* Ga5AlPAs5 (P3m1, No. 156), Te(As) center (site 4 of 5), doped with 6.67% tellurium: DFT-PBE lattice constant a 4.058 Å, lattice constant c 19.98 Å, mean distance from the doped site to its 4 nearest neighbours 2.720 Å, change in volume per atom 2.343 %
* Ga3As2Sb (Imm2, No. 44): r²SCANh theoretical band gap 1.03 eV
* TiNb2MoN4 (P-6m2): DFT-PBE density of states within about 0.4 eV of the Fermi level 0.460 states/eV per atom, spin polarisation near the Fermi level -3.16 %, largest spin moment on one atom 0.125 μB
* (110) zinc-blende SiGe surface (F-43m, No. 216), 9.9 Å thick hydrogen-passivated film: HSEsol electron affinity 3.30 eV
* HfS3 (P21/m), sheet, 1 layer: PBE+D3(BJ) ionization potential 5.90 eV
* Rb2SnF6 (P-3m1), (10-10) surface, 5.4 Å film: HSE06@PBE ionization potential 9.00 eV
* SnGeSe2 (Pmc21): PBE0@PBE theoretical smallest direct gap 1.740 eV
* Si4Ge3Sn (P3m1, No. 156), As(Ge) center (site 1 of 3), 1 out of 12: rev-vdW-DF2 (remark: doubtful: it includes the strain energy of another functional's geometry) substitution energy 0.57 eV
* AlGaPAs (I2_12_12_1, No. 24): DFT-PBE energy of mixing from Al2PAs and Ga2PAs in the P-4m2 structure 3.304 meV/atom
* (110) monoclinic In2Ge2O7 surface, thickness t = 15.9 Å: DFT-PBE ionization potential 7.37 eV
* Zn4Sn2SiGeN8 (P1, No. 1): HSE06@PBE theoretical band gap 2.57 eV
* (010) ZrTi2N3 surface (Immm, No. 71), thickness t = 8.7 Å: DFT-r2SCAN (remark: doubtful: it includes the strain energy of another functional's geometry) surface energy 1.46 J/m2
* Sc2YAlO6 (Cm), neutral Al-on-Sc antisite (site 2 of 2), 30-atom cell, from the pure elements: DFT-r2SCAN (remark: doubtful: it includes the strain energy of another functional's geometry) formation energy 1.53 eV
* 1T-CrTe2 (P-3m1), sheet, 1 layer: DFT (LDA) magnetic moment 0.79 μB/atom
* RuZnB4 (Pmm2, No. 25), v(Ru)^× center, 24-atom simulation cell: DFT-PBE mean outward shift of the defect site's first shell of neighbours -0.028 Å, largest shift of a host atom 0.239 Å
* MoSeTe (P-6m2, No. 187), Sb(Se) center, 1 out of 8: PBE+D3(BJ) theoretical widest gap near the Fermi level 0.267 eV, theoretical gap between filled and empty levels 0.000 eV
* (100) AgAl5 surface (C2/m, No. 12), thickness t = 21.2 Å: DFT-PBE theoretical band gap 0.00 eV
* AgCuAl2 (Imm2, No. 44): EAM (force field) (remark: doubtful: it relaxed to a cell whose proportions differ from the given one's by over 8%; without LO-TO splitting) highest zone-center phonon 310 cm-1
* PbSn (F-43m, No. 216): DFT-PBE lattice constant a 6.867 Å
* (010) PtNiSi2 surface (Pmc2_1, No. 26), thickness t = 11.7 Å: DFT (LDA) work function 5.01 eV
* (11-20) wurtzite AlP surface, thickness t = 9.7 Å: DFT (LDA) (remark: doubtful: it includes the strain energy of another functional's geometry) surface energy 0.99 J/m2
* claudetite (As2O3) (P21/c), sheet, 2 layers: PBE+D3(BJ) theoretical band gap 3.99 eV [expt.: bulk As2O3 (monoclinic, P21/c): band gap = 4.0 eV]
* (010) Ga4PAs3 surface (Cm, No. 8), thickness t = 6.0 Å: MS2 electron affinity 4.82 eV
* Ta2W2Mo (I4mm, No. 107), biaxially strained by +3% in the (001) plane: DFT-PBE density of states within about 0.4 eV of the Fermi level 0.586 states/eV per atom
* GeSi4C4Sn (Cm), neutral C vacancy (site 2 of 4), 30-atom cell: DFT-PBEsol density of states within about 0.4 eV of the Fermi level 0.264 states/eV per atom
* CrWN2 (P-3m1, No. 164): DFT-PBEsol lattice constant a 2.773 Å, lattice constant c 5.393 Å, density 12.20 g/cm³, mean distance to the nearest neighbour 2.063 Å, mean distance from W to its 6 nearest neighbours 2.157 Å
* GaAl4As5 (Imm2, No. 44): HSE06@PBE theoretical smallest direct gap 2.140 eV
* Sc2TiSiO7 (Cm): DFT (LDA) volume 11.8 Å³/atom
* CdMgZn2Te4 (Pm, No. 6): DFT (LDA) formation energy -0.48 eV/atom
* Sn2SiGe3 (P3m1, No. 156): PET-OMAD-S (machine-learned potential) formation energy 0.08 eV/atom
* (11-20) AuCuSn2 surface (P-6m2, No. 187), thickness t = 8.5 Å: DFT-PBEsol work function 4.51 eV
* PbSn2SSe2 (P3m1, No. 156), In(Pb) center, 1 out of 4: DFT-PBEsol (remark: doubtful) substitution energy 0.37 eV